DFT-r2SCAN run on YSc5 (P-62m) (remark: metallic, and in good metals electrons carry most of the heat) finished: bulk over shear modulus = 1.58, longitudinal sound speed = 5.47 km/s, transverse sound speed = 3.20 km/s, mean sound speed = 3.55 km/s, Debye temperature = 355 K, minimum lattice thermal conductivity = 0.75 W/(m K)
DFT-r2SCAN run on KTlIrF₆ (P3̄1c) finished: electron mass (in the ab plane) = 41 m_e